DFT results

r2SCAN gives OsTaSb (F-43m, cubic) a magnetic moment per atom of 0.00 μB per atom.

r2SCAN predicts that CuMgMn4Ge2O12 (P1) has a magnetic moment per atom of 0.25 μB per atom.

r2SCAN+U predicts that MoNi6O8 (Fm-3m, cubic) has a magnetic moment per atom of 0.13 μB per atom.

HSE06 gives NiF3 (R-3) a magnetic moment per atom of 0.25 μB per atom.